DFT results

PBEsol+D3(BJ) run on sodium aluminum hydride (space group #88) finished: lowest ω_opt(Γ) (< 0 if imaginary) = 129.8 cm-1
rigid-ion Morse (force field) run on MnZnSn₂O₆ (space group #146) finished: lowest ω_opt(Γ) (< 0 if imaginary) = 132.6 cm-1
optB88-vdW run on LiMgSb (space group #129) finished: lowest ω_opt(Γ) (< 0 if imaginary) = 74.50 cm-1
DFT (PBE) run on Sc3Ga2N5 (space group C2/m), on the lattice of Sc3Al2N5 finished: lowest ω_opt(Γ) (< 0 if imaginary) = 121.6 cm-1, relative permittivity εr (electronic contribution, averaged over directions) = 9.461
PET-MAD-S 1.6 (machine-learned potential) run on Zn5STe4 (space group R3m) finished: lowest ω_opt(Γ) (< 0 if imaginary) = 32.59 cm-1
PET-OMAD-S (machine-learned potential) run on ZnGeN2 (space group R3m), -0.8% biaxial strain in the (0001) plane finished: lowest ω_opt(Γ) (< 0 if imaginary) = 117.8 cm-1
DFT (PBEsol) run on titania (space group #154), +2.4% biaxial strain in the (11-20) plane, other dimensions held finished: lowest ω_opt(Γ) (< 0 if imaginary) = 90.72 cm-1, relative permittivity εr (electronic contribution, averaged over directions) = 3.691, directionally averaged long-wavelength refractive index = 1.921 [measured: unstrained TiO2 (anatase, I41/amd): refractive index = 2.5612 (at 589.3 nm); unstrained TiO2 (rutile, P42/mnm): electronic permittivity = 7 (single crystal, direction not clearly stated)]
PBE+D3(BJ) run on AlBNAs (space group P-6m2) finished: lowest ω_opt(Γ) (< 0 if imaginary) = -131.4 cm-1
MACE-MPA-0 (machine-learned potential) run on GaSbSeTe₂ (space group #44) finished: lowest ω_opt(Γ) (< 0 if imaginary) = -80.07 cm-1
DFT (LDA) run on InGaAs2 (space group P-4m2), on the lattice of InGaP2 finished: lowest ω_opt(Γ) (< 0 if imaginary) = 35.04 cm-1
PET-OMat-S (machine-learned potential) run on Al4PN2Sb (space group Pmm2) finished: lowest ω_opt(Γ) (< 0 if imaginary) = 101.2 cm-1
DFT (PBEsol) run on MoCSi (space group #107), +1.6% biaxial strain in the (001) plane, other dimensions held finished: lowest ω_opt(Γ) (< 0 if imaginary) = 146.4 cm-1